## Nb2Ru (I4/mmm)
r²SCAN results
product of resistivity and electron mean free path in the ab plane: 8.643 10⁻¹⁶ Ω m²